PBE+D3(BJ) run on SmSI-type HfNCl, two-dimensional structure, 1 layer finished: mean distance to the nearest neighbour = 2.317 Å, height between the outermost atoms = 6.224 Å, lattice constant a = 3.564 Å
DFT (PBE) run on Mo2SeS3 in Cm finished: calculated smallest direct gap = 1.461 eV